DFT results

[ωB97M-V//r2SCAN+rVV10] N2 on Si(100)(2×1) with a single OH and a single H on each dimer, the OH groups aligned on one side of the row, coverage 0.85 × 10¹⁴ cm⁻², molecular state (remark: not checked against measurements): energy of adsorption, negative when adsorption is favorable = -0.14 eV
[r2SCAN+rVV10] ZnMe2 adsorbed on α-cristobalite SiO2(101) with 2.4 OSiMe3 and 2.4 OH per nm², coverage 0.61 × 10¹⁴ cm⁻², molecular state (remark: not checked against measurements; distant slab atoms move, so it may depend on the cell's size; one of several forms of this termination): energy of adsorption, negative when adsorption is favorable = -0.67 eV